Simulation summary

| compound | symmetry | system | functional | remark | result |
|---|---|---|---|---|---|
| diamond cubic Si | Fd-3m | Zn on Si's site next to Zn on Si's site, net spin 1 μB at charge -1 and 0 μB at charge -2 | hybrid DFT (HSE06) | other motions may carry the capture; such barriers missed their lab check, and real ones can be far lower | Marcus activation energy for hole capture by the defect in charge state -2 1.39 eV |
| F-precovered Rh(111) (11.9 F per nm²) with adsorbed SiH₃ | - | slab cell with a surface area of 1.01 nm² | rev-vdW-DF2 | an adsorbed state may be short-lived | shortest Si–Rh bond length between adsorbate and surface 2.50 Å; longest Si-H bond length in the adsorbate 1.49 Å |
| HCOOH(ad) → COOH(ad) + H(ad) on EtCp/Ir(111) (EtCp precoverage 1.2 × 10¹⁴ cm⁻²) | - | slab cell with a surface area of 1.61 nm² | RPBE//rev-vdW-DF2 | the clean surface's cell may differ in width | transition-state energy relative to that on the clean surface, both referenced to the gas phase 0.07 eV |
| polar Pca2₁ phase of Hf₀.₂₅Zr₀.₇₅O₂ with 6.25 cat.% Si | - | fully relaxed at zero stress, one Zr₂₃Hf₇Si₂O₆₄ special quasirandom structure, uniform switching path that exchanges the polar and spacer layers | DFT-PBEsol | not checked against measurements; a more distorted form of the stress-free polar phase is lower | polarization switching barrier 18.6 meV per formula unit; energy offset of the reversed-polarization state from the starting state, without dopant migration -1.2 meV per formula unit; ferroelectric polarization Ps along c, half of the total reversal 2P_s 41.0 μC cm⁻² |
| Zn on the Ni site at the (011) twin boundary in MnP-type NiSi | - | 1.51 at/nm² of solute | PBEsol + Landauer transport | the same calculation in r2SCAN missed its lab check on pure metals' clean boundaries; may not be converged | added area-specific resistance vs. the undoped boundary -0.070 fΩ m²; Sharvin-corrected specific resistance 1.71 fΩ m²; 1 − T̄ (T̄ = mean electron transmission probability) 49.3 %; area-normalized Landauer conductance 0.2890 ×10¹⁵ S/m² |
| h-BN | P63/mmc | Be on B's site next to a vacancy of N, at the measured lattice, charge -1, spin 1/2, about C2v symmetry, nucleus: Be with 2 N at 1.58 Å, part of the defect, 2.23 Å from the atom with the most spin | PBEsol on HSE06 geometries | - | ⁹Be isotropic hyperfine interaction constant a 0.31 MHz; ⁹Be anisotropic hyperfine parameter b (A∥ = a + 2b) -0.72 MHz; Voronoi spin population of the atom 0.086 electrons |
| low-density non-crystalline InGaZnO₄ (mass density 5.24 g/cm³) | - | In atom (neighbours O at 2.05, 2.14 and 2.16 Å; H at 1.91 Å; nearest metal Zn at 2.81 Å; 1.48 Å from the defect) at an O vacancy holding one H (charge 0; as H on metal; the missing O was bonded to 1 In, 1 Ga and 1 Zn; nearest metals In at 1.5 Å, Ga at 1.8 Å, Zn at 2.2 Å, Zn at 3.4 Å and Zn at 3.5 Å) | DFT (r2SCAN) | a learned potential made the glass; this form is never the stable one in HSE06 | site-projected s spin magnetisation (PAW sphere) 0.023 electrons; p-orbital spin population in the atom's PAW sphere 0.034 electrons; nd↑ − nd↓ in the atom's PAW sphere 0.016 electrons |
| a 4-atom Mg cluster on bare GaN(10-10) | - | lowest form found, unreacted with the surface | HSE06+D3(BJ)//r2SCAN+rVV10 | the same calculation in r2SCAN+rVV10 missed its lab check | per-atom atomization energy of the supported cluster, to free atoms and the bare surface 1.84 eV; splitting energy into 2-atom + 2-atom adsorbed clusters 0.48 eV |
| initially bare Mo(211), after adsorbing 1.0 Br per nm² | - | 0.97 nm² cell | r2SCAN+rVV10 | r2SCAN+rVV10's magnetism here may be an artefact | mean Bader charge per added bromine atom bonded to 2 Mo -0.57 e; d(Br-Mo), mean for added Br bonded to 2 Mo 2.603 Å |
| gaseous ZrCl3I | - | name: trichloroiodozirconium | binary-encounter-Bethe (BEB) theory on G0W0 levels//ωB97X-D3(BJ) | not checked against measurements | maximum total EI cross section 19.4 Å²; energy of the electron-impact ionisation cross-section maximum 65 eV |
| inward transport of atomic fluorine at the ZrSi₂ (021) facet terminated by silicon | - | lattice parameters c < a < b, F coverage 1.6 nm⁻², from the lowest-energy surface site to the lowest-energy site no deeper than 2.58 Å | BEEF-vdW + harmonic transition-state theory on rescaled rev-vdW-DF2 geometries and vibrations | not checked against measurements | log₁₀ k (T = 200 °C, k in s⁻¹) -18.4; log₁₀ k (T = 300 °C, k in s⁻¹) -13.0; log₁₀ k (T = 400 °C, k in s⁻¹) -9.2 |
| pristine Al(111) | - | F atom (bonded to W; F-W 1.87 Å) of intact adsorbed WF6, at a coverage of 0.91/nm² | RPBE ΔSCF on r2SCAN+rVV10 geometries | its lab check passed, but had no case like this; partly dissociated, with a bond stretched by over 18%; at best metastable, as a reacted form is lower | F 1s binding energy (referenced to the Fermi level, calibrated to one measured line) 684.10 eV |